Computed values

[DD-r2SCANH] SrSnO3 in Cmcm, Si substituting for Sn, 1 in 6: calculated widest gap near the Fermi level = 5.065 eV, calculated gap between filled and empty levels = 5.065 eV; vs measured: undoped SrSnO3 (perovskite, Pnma): optical gap 4.06 eV
[PBEsol] trigonal LaLuO3 (lanthanum lutetium oxide) in No. 156: volume = 14 Å³/atom
[r2SCAN] rhombohedral Co6Ti7 in No. 166: lattice constant a = 4.909 Å, lattice constant c = 24.60 Å
[AM05] monoclinic CsMgTe2Tl in No. 12, (0 1 0) face, d_slab = 4.7 Å: electron affinity = 1.3 eV
[PBEsol] Hf2AgZn2 in P4/mbm: elastic constant C33 = 154.1 GPa, elastic constant C44 = 96.88 GPa, Poisson's ratio (Hill average) = 0.296, longitudinal speed of sound in a polycrystal = 4.283 km/s, transverse speed of sound in a polycrystal = 2.304 km/s, elastic Debye temperature = 295.7 K
[PET-OMAD-S (machine-learned potential)] monoclinic Al5As2P2Sb in No. 8: lowest optical phonon at the zone centre (negative if imaginary) = 64.85 cm⁻¹
[r2SCAN] monoclinic Fe2Ni5Pt4 in No. 12: density of states within about 0.4 eV of the Fermi level = 0.787 states/eV per atom, spin polarisation near the Fermi level = -55.46 %, largest spin moment on one atom = 3.310 μB
[PET-OMat-S (machine-learned potential)] tetragonal Fe7Si in No. 139: shear modulus (Hill average) = 82.93 GPa, Young's modulus (Hill average) = 211.3 GPa, elastic constant C11 = 289.1 GPa, elastic constant C12 = 47.63 GPa, elastic constant C13 = 126.7 GPa, elastic constant C33 = 223.6 GPa